GaTi<sub>6</sub>As<sub>2</sub> [No. 189] by r²SCAN → Ti 3d PDOS at E<sub>F</sub> (states/eV/Ti atom) 0.48, Ga 4s PDOS at E<sub>F</sub> (states/eV/Ga atom) 0.007, Ga 4p PDOS at E<sub>F</sub> (states/eV/Ga atom) 0.047, As 4s PDOS at E<sub>F</sub> (states/eV/As atom) 0.001, As 4p PDOS at E<sub>F</sub> (states/eV/As atom) 0.046
Zn<sub>5</sub>Ag<sub>5</sub>La<sub>2</sub> [No. 47] by r²SCAN → La 5d PDOS at E<sub>F</sub> (states/eV/La atom) 1.30, La 4f PDOS at E<sub>F</sub> (states/eV/La atom) 0.13, Ag 4d PDOS at E<sub>F</sub> (states/eV/Ag atom) 0.047, Zn 3d PDOS at E<sub>F</sub> (states/eV/Zn atom) 0.007
Ag<sub>2</sub>Li<sub>3</sub>Ge<sub>3</sub> [No. 224] by r²SCAN → Ag 4d PDOS at E<sub>F</sub> (states/eV/Ag atom) 0.066, Ge 4s PDOS at E<sub>F</sub> (states/eV/Ge atom) 0.035, Ge 4p PDOS at E<sub>F</sub> (states/eV/Ge atom) 0.29
Hf2S [P63/mmc] by r²SCAN → Hf 5d PDOS at E<sub>F</sub> (states/eV/Hf atom) 0.49, S 3p PDOS at E<sub>F</sub> (states/eV/S atom) 0.021
BaMgAu2Al2 [P-3m1] by r²SCAN → Ba 5d PDOS at E<sub>F</sub> (states/eV/Ba atom) 0.53, Au 5d PDOS at E<sub>F</sub> (states/eV/Au atom) 0.066, Al 3p PDOS at E<sub>F</sub> (states/eV/Al atom) 0.52
ordered LaZn<sub>2</sub>In<sub>1.5</sub>Ga<sub>0.5</sub> [No. 115] by r²SCAN → La 5d PDOS at E<sub>F</sub> (states/eV/La atom) 0.57, La 4f PDOS at E<sub>F</sub> (states/eV/La atom) 0.087, Zn 3d PDOS at E<sub>F</sub> (states/eV/Zn atom) 0.010, In 5s PDOS at E<sub>F</sub> (states/eV/In atom) 0.027, In 5p PDOS at E<sub>F</sub> (states/eV/In atom) 0.31, Ga 4s PDOS at E<sub>F</sub> (states/eV/Ga atom) 0.047
Ir<sub>2</sub>RuCoO<sub>8</sub> [No. 65] by r2SCAN+U → Co 3d PDOS at E<sub>F</sub> (states/eV/Co atom) 0.11, Ru 4d PDOS at E<sub>F</sub> (states/eV/Ru atom) 0.30, Ir 5d PDOS at E<sub>F</sub> (states/eV/Ir atom) 0.25, O 2p PDOS at E<sub>F</sub> (states/eV/O atom) 0.088
CaPd4P3 [P4/mmm] by r²SCAN → Ca 3d PDOS at E<sub>F</sub> (states/eV/Ca atom) 0.32, Pd 4d PDOS at E<sub>F</sub> (states/eV/Pd atom) 0.42, P 3p PDOS at E<sub>F</sub> (states/eV/P atom) 0.48